First-principles data

Calculations on the dissociation of adsorbed MoCl into adsorbed Mo and Cl on Mo(111) with optB88-vdW//rev-vdW-DF2 (remark: the same calculation in rev-vdW-DF2 missed its lab check) yield an E<sub>TS</sub> − E<sub>IS</sub>, with the adsorbed reactant as initial state of 0.39 eV.

With rev-vdW-DF2, we obtain for *CH<sub>3</sub>C(CH<sub>2</sub>)OH → *CH<sub>3</sub>C(CH)OH + *H over Ir(211) (remark: this method missed its lab check) an E<sub>TS</sub> − E<sub>IS</sub>, with the adsorbed reactant as initial state of 0.30 eV and a TS energy vs. gas-phase reactant of -1.81 eV.

Calculations on *CHC(O)O → *CC(O)O + *H over Ru(10-15) with rev-vdW-DF2 (remark: this method missed its lab check) yield an E<sub>TS</sub> − E<sub>IS</sub>, with the adsorbed reactant as initial state of 0.30 eV.

Calculations on the elementary step Si<sub>2</sub>H<sub>6</sub>* → SiH<sub>3</sub>SiH<sub>2</sub>* + H* on Si-covered Rh(111) with 9.9 preadsorbed Si atoms per nm² (1.01 nm² of surface per periodic cell) with rev-vdW-DF2 (remark: this method missed its lab check on clean surfaces' barriers) yield an E<sub>TS</sub> − E<sub>IS</sub>, with the adsorbed reactant as initial state of 0.25 eV, a reverse activation energy relative to the separately adsorbed products of 1.35 eV and a TS energy vs. gas-phase reactant of -0.13 eV.

Calculations on CH<sub>3</sub>CHCHC* dissociation to CH<sub>3</sub>CCHC* and H* on NiSi(010) with mixed Ni/Si termination (indexed with b < a < c) with rev-vdW-DF2 (remark: this method missed its lab check) yield an E<sub>TS</sub> − E<sub>IS</sub>, with the adsorbed reactant as initial state of 1.27 eV.

Calculations on the reaction Mo(NH)I* → MoNI* + H* on Mo/N-terminated β-Mo2N(001) with rev-vdW-DF2 (remark: this method missed its lab check; the program warned about an electronic state) yield an E<sub>TS</sub> − E<sub>IS</sub>, with the adsorbed reactant as initial state of 1.05 eV.

Calculations on loss of one F atom from adsorbed SiF<sub>3</sub> to the surface, forming SiF<sub>2</sub>* and F*, on Si-terminated TiSi<sub>2</sub> (C54) (111) with optB88-vdW//rev-vdW-DF2 (remark: the same calculation in rev-vdW-DF2 missed its lab check; the top lies below the separated reactants or products) yield an E<sub>TS</sub> − E<sub>IS</sub>, with the adsorbed reactant as initial state of 0.47 eV.

Calculations on CH<sub>2</sub>N(a) → CH<sub>2</sub>(a) + N(a) on the Si-terminated (10-12) face of TaSi<sub>2</sub> with rev-vdW-DF2 (remark: this method missed its lab check; the surface itself rearranges) yield an E<sub>TS</sub> − E<sub>IS</sub>, with the adsorbed reactant as initial state of 0.89 eV.

With optB88-vdW//rev-vdW-DF2, we obtain for the reaction CuO(dmap)* → Cu(dmap)* + O* on Cu(111) (dmap: 1-dimethylamino-2-propoxide) (remark: the same calculation in rev-vdW-DF2 missed its lab check; the saddle has no imaginary mode on a rigid slab) an E<sub>TS</sub> − E<sub>IS</sub>, with the adsorbed reactant as initial state of 0.27 eV.

Calculations on the reaction Ta((CH3)3CN)(N(CH3)2)(NH2)* → Ta((CH3)3CN)(N(CH3)2)* + NH2* on N-terminated ε-TaN(10-11) with RPBE//rev-vdW-DF2 yield an E<sub>TS</sub> − E<sub>IS</sub>, with the adsorbed reactant as initial state of 0.80 eV.

With optB88-vdW//rev-vdW-DF2, we obtain for I elimination from cyclo[CH(SiI)CHCHCHCH]* to give cyclo[CH(Si)CHCHCHCH]* + I* on the Si-terminated (112) face of tetragonal MoSi<sub>2</sub> (remark: the same calculation in rev-vdW-DF2 missed its lab check; close to its periodic image, so may depend on the cell's size; the saddle is mainly another motion than the bond's breaking) an E<sub>TS</sub> − E<sub>IS</sub>, with the adsorbed reactant as initial state of 0.59 eV.

Calculations on the dissociation of adsorbed CHNH<sub>2</sub> into adsorbed CNH<sub>2</sub> and H on the Al/Ir-terminated IrAl(110) surface with rev-vdW-DF2 (remark: this method missed its lab check) yield an E<sub>TS</sub> − E<sub>IS</sub>, with the adsorbed reactant as initial state of 0.92 eV.

With optB88-vdW//rev-vdW-DF2, we obtain for CH<sub>3</sub>C(CH<sub>2</sub>)NCCH<sub>2</sub>(a) → CH<sub>3</sub>C(CH)NCCH<sub>2</sub>(a) + H(a) on the Si-terminated (111) face of CoSi<sub>2</sub> (remark: the same calculation in rev-vdW-DF2 missed its lab check) an E<sub>TS</sub> − E<sub>IS</sub>, with the adsorbed reactant as initial state of 0.61 eV and a TS energy vs. gas-phase reactant of -1.68 eV.

Calculations on the reaction Ti(CH3CH(CH3)O)4(NH2)* → Ti(CH3CH(CH3)O)4(NH)* + H* on N/Ti-terminated TiN(100) with RPBE//rev-vdW-DF2 yield an E<sub>TS</sub> − E<sub>IS</sub>, with the adsorbed reactant as initial state of 1.44 eV.

Calculations on the dissociation of adsorbed Sc(C<sub>2</sub>H<sub>5</sub>)I<sub>2</sub> into adsorbed Sc(C<sub>2</sub>H<sub>4</sub>)I<sub>2</sub> and H on the Al/Sc-terminated Al<sub>3</sub>Sc(111) surface with r²SCAN+rVV10//rev-vdW-DF2 (remark: the same calculation in rev-vdW-DF2 missed its lab check; the barrier may be too low, as DFT didn't follow the whole path) yield an E<sub>TS</sub> − E<sub>IS</sub>, with the adsorbed reactant as initial state of 0.84 eV.

Calculations on the reaction Al(N(CH3)2)3* → Al(N(CH3)2)2* + N(CH3)2* on Al/Co-terminated CoAl(110) with optB88-vdW//rev-vdW-DF2 (remark: the same calculation in rev-vdW-DF2 missed its lab check; the program warned about an electronic state; the barrier may be far too high, as the path may not begin at the reactant's lowest pose) yield an E<sub>TS</sub> − E<sub>IS</sub>, with the adsorbed reactant as initial state of 0.60 eV and a TS energy vs. gas-phase reactant of -2.07 eV.